Compound  Symmetry  System  Functional  Result
Ta4InC3  P63/mmc  Pb substituting for In, 25% Pb  DFT-r2SCAN  density of states within about 0.4 eV of the Fermi level 0.291 states/eV per atom
AgAl₂Te₄  P4̄2m  neutral Te self-interstitial (Teᵢ), 28-atom host supercell  DFT-r2SCAN  density of states within about 0.4 eV of the Fermi level 0.312 states/eV per atom
HfTiNi₂Cu₂In₂  P4̄m2  neutral Ti-on-Ni antisite defect (Ti_Ni), 32-atom host supercell  DFT-r2SCAN  density of states within about 0.4 eV of the Fermi level 0.459 states/eV per atom; spin polarisation near the Fermi level -2.59 %; net spin moment of the cell 3.513 μB; largest spin moment on one atom 1.473 μB
W₂Mo₇Pt₃  Pm  Zr at the W position (Zr_W) (site 2 of 2), substitution level 1/4  MGGAC  density of states within about 0.4 eV of the Fermi level 0.838 states/eV per atom